Calculated properties

| crystal | space group | theory | remark | intrinsic charge-carrier density (ni, 600 K) [cm⁻³] | intrinsic charge-carrier density (ni, 900 K) [cm⁻³] |
|---|---|---|---|---|---|
| BiCuO3 | Pnma | r2SCAN + spin-orbit coupling | The undoped crystal's own electrons and holes change the coefficient by 10 μV/K or more up to 10¹⁸ per cm³ at 600 K and up to 10²⁰ at 900 K, and the second set's often at heavier doping and lower temperature too. Those values, of which some even have their sign reversed, hang on the gap, and on giving electrons and holes the same relaxation time. r2SCAN usually makes a gap too narrow. HSE06 gives these bands a gap of 1.58 eV | 3.9e+17 | 9.3e+18 |